First-principles data

RPBE on r2SCAN geometries run on monoclinic-phase HfO₂(1̄11) without adsorbates, one impact of a neutral 35 eV Ar atom, incident along the normal, on a line that passes 0.80 Å from O 1.2 Å below the top and 1.59 Å from Hf 1.2 Å below the top, slab at 0 K, at the moment of the greatest force on the projectile (remark: not checked against measurements; one trajectory, not a mean) finished: potential energy U, with U = 0 for the slab at rest and the projectile infinitely far away = 17.55 eV
DFT-r2SCAN run on amorphous mixed oxide of indium, gallium and zinc in the atomic proportions 2:1:1, In atom (bonded to 5 O; 3.75 Å from the defect) at interstitial H (charge -1; as H on metal; nearest metals Ga at 1.7 Å, Ga at 1.7 Å, Ga at 2.8 Å, Ga at 3.1 Å and Zn at 3.3 Å) (remark: not checked against measurements; a learned potential made the glass; usually not the lowest form at this charge; without the cell's charged background, about 0.2 eV higher per unit of positive charge; with the core hole its sign may differ) finished: initial-state In 1s core-level binding energy shift relative to the In average in the defect-free film = -0.28 eV, initial-state ΔBE(In 1s) vs. the same atom without the defect = 0.01 eV
RPBE//rev-vdW-DF2 run on *SiCl₃CH₃ → *SiCl₂CH₃ + *Cl on t-MoSi₂(112) (tetragonal phase, Si-terminated) (remark: the reactant is unbound in this method, so this means little) finished: activation barrier relative to the adsorbed reactant = 1.00 eV
DFT-r2SCAN run on polar orthorhombic (Pca21) Hf₀.₅Zr₀.₅O₂ with Al on 3.12% of the cation sites and F on 1.56% of the anion sites, stress-free, one Zr₁₆Hf₁₅AlO₆₃F SQS, homogeneous ferroelectric reversal along the tetragonal-mediated path (remark: not checked against measurements) finished: end-point energy difference of the switching path (final minus initial) at fixed dopant arrangement = 11.7 meV per formula unit, spontaneous polarisation along c, taken as half the switched charge = 47.8 μC/cm2
r2SCAN+rVV10 run on H-terminated Si(100)-(2×1), one H per surface dimer atom, reaction SiH4 → SiH3* + H* (opening one of the surface's Si-Si bonds), lateral cell area: 1.18 nm² (remark: this method missed its lab check on barriers) finished: surface reaction barrier starting from the adsorbed state = 2.35 eV, energy of the transition state with respect to the separated reactants = 2.16 eV
PBEsol on HSE06 geometries run on wurtzite AlN (space group P63mc), Ge on N's site, charge +1, spin 1, about Cs symmetry, nucleus: Al with 4 N at 1.86 to 1.93 Å, 4.71 Å from the atom with the most spin, mean of 2 alike (remark: the sign means little, as η is near 1) finished: ²⁷Al nuclear quadrupole coupling constant (NQCC) = -5.61 MHz
ωB97M(2)//PBE0-D3(BJ) run on gas-phase reaction SnMe2 → SnMe + Me (remark: spin-orbit coupling is treated only roughly) finished: BDE_298 = 234.1 kJ mol⁻¹
scalar-relativistic MP2 run on free pair of neutral calcium and hafnium atoms, lowest state identified, atoms colliding head-on, vs. initial relative kinetic energy (remark: not checked against measurements; lacks spin-orbit coupling, which matters here) finished: distance of closest approach at 1 eV = 2.409 angstrom, distance of closest approach at 3 eV = 2.076 angstrom, distance of closest approach at 10 eV = 1.664 angstrom, distance of closest approach at 30 eV = 1.372 angstrom, distance of closest approach at 100 eV = 1.076 angstrom